Computed values

Ba6MoWO12 in R-3, #148, +1% equibiaxial strain in (10-10)
functional: hybrid DFT (HSE06)
calculated bandgap: 4.0 eV

ScSe3 in Cmcm, +2.4% uniaxial strain along [010], other dimensions held
functional: DFT-LDA
electronic density of states near the Fermi level (within about 0.2 eV): 0.192 states/eV per atom

HfTiV2N4 in Pmm2, +1.6% uniaxial strain along [001], other dimensions held
functional: TPSS
electronic density of states near the Fermi level (within about 0.2 eV): 0.609 states/eV per atom

Hf2GeSiO8 in P-4m2, #115, +1.5% equibiaxial strain in (001)
functional: WC
calculated bandgap: 2.5 eV

Na2TiWN4 in I-4, #82
functional: r2SCAN+SOC
remark: doubtful
hole eff. mass (directional harmonic avg.): 1.716 m_0

Mo2S2SeTe in P3m1, #156, -2% equibiaxial strain in (0001)
functional: r2SCAN+D3(BJ)
volume per atom: 19 A^3/atom

BaCaTi2O6 in Pmm2, #25, -2.4% equibiaxial strain in (100)
functional: MACE-MPA-0 (machine-learned potential)
E(ε) − E(0): 9.388 meV per atom
average in-plane stress (tensile positive): -5.439 GPa

TaCo8 in I4/mmm, #139
functional: SevenNet-0 (machine-learned potential)
volume per atom: 11 A^3/atom

CoAl5 in P-3m1, #164
functional: DFT (r2SCAN)
magnetic moment per atom: 0.1 Bohr magnetons per atom

TaNbCo2Al4 in P-4m2, #115
functional: DFT (PBEsol)
calculated bandgap: 0.0 eV

MgCo6GaC2 in Fm-3m, #225, collinear AFM, moments changing sign from one (111) plane to the next
functional: DFT (PBEsol)
maximum atom-resolved spin moment: 0.000 Bohr magnetons
energy relative to the ferromagnetically initialized state: 1.55 meV per Co atom

Co2Pt4AuPd in P4mm, #99
functional: DFT (PBEsol)
density: 17.58 g/cm³
average distance from each atom to its closest neighbor: 2.638 Å
lattice parameter along the a axis: 2.716 Å
unit-cell edge length c: 15.38 Å
mean Pd-site bond distance (CN = 12): 2.759 Å

hafnon (HfSiO4), ε_[001] = -0.5%, uniaxial
functional: HSE06+BSE
remark: doubtful: the k-points may have missed a band edge, or a crossing of bands
Eb (lowest direct exciton): 1.071 eV

Pb6CdS7 in I4/mmm, +1% biaxial strain in the (001) plane, other dimensions held
functional: DFT (r2SCAN)
average distance from each atom to its closest neighbor: 2.768 Å
shortest Cd nearest-neighbour distance: 2.601 Å
largest Cd–ligand distance in the first coordination shell: 3.000 Å

Pb2Si5C4Ge3 in R3m, #160, under 1 GPa pressure
functional: DFT (PBEsol)
electronic density of states near the Fermi level (within about 0.4 eV): 0.230 states/eV per atom

YAl5B2N8 in P3m1, #156
functional: rSCAN
calculated bandgap: 2.1 eV